Simulation summary

pristine Pt(111), reaction C6H15O3Si* + H2O → Si(nPr)(OMe)3 + OH* at a full inhibitor layer of trimethoxy(propyl)silane (bound by Si(nPr)(OMe)3 → SiC6H15O3* + ½ H2; 1.8 per nm²), 1.67 nm² supercell / optB88-vdW//r²SCAN+rVV10 (remark: r2SCAN+rVV10 missed its lab check on layers' densities and losses) / reaction barrier from the adsorbed state: 1.68 eV / transition-state level, with the zero of energy at the separated reactants: 1.16 eV / E(adsorbed products) − E(separated reactants): 0.20 eV / ΔEr for non-interacting reactants going to non-interacting products: 1.62 eV / gaseous product desorption energy: 1.42 eV
bare cubic TaN(100), distorted, reaction Hf(OiPr)4 → C12H27HfO4* + H* (by C-H scission, with the H going to the surface's N; Hf(OiPr)4 = tetraisopropoxohafnium), 1.54 nm² cell / RPBE//r²SCAN+rVV10 (remark: r2SCAN+rVV10 missed its lab check on barriers; a structure isn't fully relaxed; its electronic state is in doubt; the ideal slab's distortion is peculiar to this cell) / reaction barrier from the adsorbed state: 1.48 eV / transition-state level, with the zero of energy at the separated reactants: 0.91 eV
methyl-terminated amorphous SiO₂ with residual OH (2.8 Si-CH₃ and 1.4 OH per nm²), a model of SiOCH, reaction CCTBA → Co2(CO)5(C6H10)* + CO (CCTBA = dicobalt hexacarbonyl tert-butylacetylene), 1.45 nm² supercell / optB88-vdW//r²SCAN+rVV10 (remark: r2SCAN+rVV10 missed its lab check on barriers; from a constrained structure, not a true saddle; one patch of a glass that a learned potential made; the slab may have a lower form) / reaction barrier from the adsorbed state: 1.44 eV / transition-state level, with the zero of energy at the separated reactants: 0.47 eV
fully H-covered 4H-SiC(0001) with one adatom on each top Si site, reaction Si-H* + Hf(MeCp)2Me(OMe) → Si-Me* + HfH(MeCp)2(OMe) (Hf(MeCp)2Me(OMe) = methoxo(methyl)bis(methylcyclopentadienyl)hafnium), 0.98 nm² supercell / r²SCAN+rVV10 (remark: this method missed its lab check on barriers; a lower path may exist; on the hexagonally stacked one of this polytype's two terraces) / reaction barrier from the adsorbed state: 2.54 eV / transition-state level, with the zero of energy at the separated reactants: 1.94 eV
Cu2O(100) with 5.6 bridging OH per nm² (a model of copper's native oxide), carrying the product of Ru(cymene)(chd) → C16H21Ru* + H* (by C-H scission, and then H2O leaves to the gas, taking the surface's OH with it), reaction Ru(cymene)(C6H7)* + H2 → RuH(C6H7)(cymene·H)*, 1.43 nm² supercell / rev-vdW-DF2//r²SCAN+rVV10 (remark: not checked against measurements; a lower path may exist; the precursor's own reaction is doubtful) / reaction barrier from the adsorbed state: 1.54 eV / transition-state level, with the zero of energy at the separated reactants: 1.44 eV
pristine Ru(101̄0), reaction MoOCl4 → MoCl4* + O*, 0.92 nm² supercell / rev-vdW-DF2//r²SCAN+rVV10 (remark: r2SCAN+rVV10 missed its lab check on barriers; a bond of the adsorbed molecule is much longer than in the gas; a higher saddle may lie on the way; its electronic state is in doubt; r2SCAN+rVV10's magnetism here may be an artefact) / reaction barrier from the adsorbed state: 0.53 eV
AlN(0001), with NH2 on three in four of the top Al atoms and NH3 on the rest, carrying the product of N-H* + Ru(dmpd)2 → N-Ru(dmpd)* + Hdmpd, reaction Ru(dmpd)* + H2 → RuH* + Hdmpd, 1.00 nm² cell / r²SCAN+rVV10 (remark: not checked against measurements; the polar slab has an unscreened field; the precursor's own reaction is doubtful; the reference surface relaxed to a lower form; the saddle may be that of another motion) / reaction barrier from the adsorbed state: 1.42 eV / transition-state level, with the zero of energy at the separated reactants: 1.35 eV
a-Al₂O₃ with an OH site density of 7.2 sites/nm², reaction C8H11O3Si* + H* → C8H12O3Si at a full inhibitor layer of trimethoxy(phenyl)silane (bound by SiPh(OMe)3 + H* → SiC8H11O2* + CH4O; 1.8 per nm²), 1.11 nm² supercell / ωB97M-V//r²SCAN+rVV10 (remark: r2SCAN+rVV10 missed its lab check on layers' densities and losses; one patch of a glass that a learned potential made; the slab has a lower form) / energy barrier: 0.71 eV / ΔEr (products adsorbed on the surface): 0.66 eV / E_rxn, separated final state: 2.11 eV / gaseous product desorption energy: 1.45 eV
pristine W(110), reaction CH3S* + H2 → MeSH + H* at a full inhibitor layer of methanethiol (bound by MeSH → CH3S* + ½ H2; 8.1 per nm²), 1.48 nm² supercell / optB88-vdW//r²SCAN+rVV10 (remark: r2SCAN+rVV10 missed its lab check on layers' densities and losses; a higher saddle may lie on the way) / reaction barrier from the adsorbed state: 1.43 eV / transition-state level, with the zero of energy at the separated reactants: 1.35 eV
amorphous TiO2 with 4.1 OH per nm², carrying the product of O-H* + Ru(C6H6)(chd) → O-Ru(C6H6)(chd·H)*, reaction Ru(C6H6)(chd·H)* + H2 → RuH(C6H6)* + chd·H2, 1.46 nm² cell / optB88-vdW//r²SCAN+rVV10 (remark: not checked against measurements; a lower path may exist; one patch of a glass that a learned potential made) / reaction barrier from the adsorbed state: 1.08 eV / transition-state level, with the zero of energy at the separated reactants: 0.95 eV
a-HfO₂ with an OH site density of 6.7 sites/nm², reaction C8H17S* + H2O → OctSH + OH* at a full inhibitor layer of 1-octanethiol (bound by OctSH + OH* → C8H17S* + H2O; 4.2 per nm²), 1.19 nm² supercell / rev-vdW-DF2//r²SCAN+rVV10 (remark: r2SCAN+rVV10 missed its lab check on layers' densities and losses; one patch of a glass that a learned potential made) / reaction barrier from the adsorbed state: 0.82 eV / transition-state level, with the zero of energy at the separated reactants: -0.15 eV / E(adsorbed products) − E(separated reactants): -1.27 eV / ΔEr for non-interacting reactants going to non-interacting products: 0.32 eV / gaseous product desorption energy: 1.59 eV
pristine Mo(110), reaction C11H19O2* + H2 → Hthd + H* at a full inhibitor layer of 2,2,6,6-tetramethyl-3,5-heptanedione (enol) (bound by Hthd → C11H19O2* + ½ H2; 1.3 per nm²), 1.54 nm² supercell / r²SCAN+rVV10 (remark: this method missed its lab check on layers' densities and losses; a bond of the adsorbed molecule is much longer than in the gas; a higher saddle may lie on the way) / reaction barrier from the adsorbed state: 1.12 eV
silicon (100)-(2×1) surface in which every dimer carries one NH₂ group and one hydrogen atom (NH₂ always on the same side of the row), reaction Si-H* + RuCp2 → Si-Ru(C5H5)* + CpH (RuCp2 = bis(cyclopentadienyl)ruthenium), 1.18 nm² supercell / optB88-vdW//r²SCAN+rVV10 (remark: r2SCAN+rVV10 missed its lab check on barriers) / reaction barrier from the adsorbed state: 2.11 eV / transition-state level, with the zero of energy at the separated reactants: 1.33 eV
amorphous WO3 with 4.1 OH per nm² (a model of tungsten's native oxide), carrying the product of O-H* + Ru(EtCp)(dmpd) → O-Ru(EtCp)* + Hdmpd, reaction Ru(EtCp)* + H2 → RuH* + EtCpH, 1.46 nm² supercell / r²SCAN+rVV10 (remark: not checked against measurements; a lower path may exist; one patch of a glass that a learned potential made; the precursor's own reaction is doubtful) / reaction barrier from the adsorbed state: 1.14 eV / transition-state level, with the zero of energy at the separated reactants: 0.68 eV
unpassivated, adsorbate-free p(2x2) Ge(100) with asymmetric surface dimers, reaction PH2(tBu) → PH2* + tBu* (PH2(tBu) = (tert-butyl)phosphine), 1.28 nm² supercell / r²SCAN+rVV10 (remark: this method missed its lab check on barriers; a higher saddle may lie on the way; a lower path may exist; a structure isn't fully relaxed; an approximate top, which may be no true saddle) / reaction barrier from the adsorbed state: 1.96 eV / transition-state level, with the zero of energy at the separated reactants: 0.42 eV
(0001) surface of β-Si₃N₄ bearing 6.0 Si-H bonds and 6.0 NH groups per square nanometer, reaction N-H* + Ru(EtCp)2 → N-Ru(EtCp)* + EtCpH (Ru(EtCp)2 = bis(ethylcyclopentadienyl)ruthenium), 1.50 nm² supercell / ωB97M-V//r²SCAN+rVV10 (remark: r2SCAN+rVV10 missed its lab check on barriers) / reaction barrier from the adsorbed state: 3.51 eV / transition-state level, with the zero of energy at the separated reactants: 2.62 eV